Computed values

Sc3MgNi4 (R-3m, No. 166); r²SCAN (remark: metallic, and in good metals electrons carry most of the heat); bulk over shear modulus: 2.36; longitudinal sound speed: 5.67 km/s; transverse sound speed: 2.95 km/s; mean sound speed: 3.30 km/s; Debye temperature: 397 K; minimum lattice thermal conductivity: 1.1 W/(m K)
MnNi4Ga (C2/m, No. 12); r²SCAN (remark: metallic, and in good metals electrons carry most of the heat); bulk over shear modulus: 2.49; longitudinal sound speed: 5.67 km/s; transverse sound speed: 2.90 km/s; mean sound speed: 3.25 km/s; Debye temperature: 430 K; minimum lattice thermal conductivity: 1.3 W/(m K)
CaPt2InSi (P4/nmm, No. 129); r²SCAN (remark: metallic, and in good metals electrons carry most of the heat); bulk over shear modulus: 4.09; longitudinal sound speed: 3.98 km/s; transverse sound speed: 1.71 km/s; mean sound speed: 1.93 km/s; Debye temperature: 213 K; minimum lattice thermal conductivity: 0.57 W/(m K)
C16H14N2O4Zn (P-1); r²SCAN+rVV10; bulk over shear modulus: 4.88; longitudinal sound speed: 4.49 km/s; transverse sound speed: 1.80 km/s; mean sound speed: 2.04 km/s; Debye temperature: 280 K; minimum lattice thermal conductivity: 0.96 W/(m K)